SnS-structured monolayer SnSe (at +2% strain along the zigzag axis with the other axis held, uniform polarization reversal at fixed lattice, s is the path length over all atoms) was studied in r²SCAN+rVV10 (remark: not checked against measurements), where its armchair component of the metal polar displacement at path length s = 0.1 Å equals 0.32 Å, its armchair component of the metal polar displacement at path length s = 0.19 Å equals 0.26 Å, its armchair component of the metal polar displacement at path length s = 0.3 Å equals 0.17 Å, its armchair component of the metal polar displacement at path length s = 0.42 Å equals 0.07 Å and its armchair component of the metal polar displacement at path length s = 0.52 Å equals 0.00 Å.